Simulation summary

Na3Ir4Sb4 in I-43m
functional: DFT-PBEsol
resistivity at 300 K: 51.6 μΩ cm

K$_{2}$Pd$_{2}$In in P4/nmm
functional: DFT (r2SCAN)
density: 3.40 g/cm³
energy above competing phases: 80 meV/atom
cohesive energy: 2.72 eV/atom
states at Fermi level: 0.49 per eV per atom

Rb$_{2}$Pt$_{3}$Te$_{4}$ in Fmmm
functional: r2SCAN+rVV10
magnetic moment: 0.00 μB/atom

CdSb2S4 in R-3m
functional: r2SCAN+rVV10
density: 4.95 g/cm³
energy above competing phases: 58 meV/atom
cohesive energy: 3.14 eV/atom

KAg$_{2}$TaS$_{4}$ in I$\bar{4}$2m
functional: the Bethe-Salpeter equation (on r2SCAN's bands)
binding energy of the lowest singlet exciton by the Bethe-Salpeter equation: 0.139 eV
height of the first bright exciton above the lowest singlet: 0.000 meV
separation of the lowest singlet from the first that isn't dark: 0.000 meV
total oscillator strength of the first bright exciton: 0.49 per nm³
best-polarised oscillator strength of the first bright exciton: 1.5 per nm³
height of the lowest singlet exciton above the lowest triplet: 14.0 meV

TlCuTa$_{2}$Se$_{4}$ in R3m
functional: DFT (r2SCAN)
formation energy: -0.69 eV/atom

K$_{3}$Pd$_{2}$AuH$_{7}$ in P4/mmm
functional: r2SCAN+rVV10
highest plasma frequency of any direction: 4.86 eV
difference between the highest and the lowest plasma frequency: 0.19 eV

L10 CoPt in P4/mmm
functional: phonons alone in PBEsol, with the spins held in order, at 300 K
phonon-limited resistivity at 300 K: 3.86 μΩ cm
phonon-limited mean free path of electrons at 300 K: 31.8 nm
experiment: CoPt (ordered face-centred tetragonal, P4/mmm): resistivity 27 μΩ cm (slowly cooled, 23 wt% Co, approximate value)

Na$_{3}$(N$_{3}$)$_{2}$F in Immm
functional: hybrid DFT (HSE06)
magnetic moment: 0.00 μB/atom

Ti$_{5}$Tc$_{2}$C$_{4}$ in I4/mmm
functional: DFT (r2SCAN)
density: 6.30 g/cm³
energy above competing phases: 90 meV/atom
cohesive energy: 6.77 eV/atom
states at Fermi level: 0.44 per eV per atom

MgNiGa in Imma
functional: DFT (r2SCAN)
volume: 14.4 Å³/atom

Sn3RuMoO4 in No. 160
functional: DFT-PBE
calculated band gap: 0.91 eV